Calculated properties

Compound; System; Method; Remark; Out-of-plane polar cation-anion offset in cation plane 7 [Å]; Out-of-plane polar cation-anion offset in cation plane 8 [Å]
wurtzite Al0.67Sc0.33N(0001) thin-film capacitor with its top and bottom Pt(111) electrodes shorted together; 8 cation planes thick, ordered alloy with zigzag chains of the rarer cation, fcc Pt strained to fit the film, abrupt single-domain model, polarized from bottom to top, with one N vacancy in the layer of cation plane 3 from the bottom, one per 55 Å², neutral cell, planes counted from the interface that the polarization points away from; r²SCAN+rVV10; not checked against measurements; 0.53; 0.59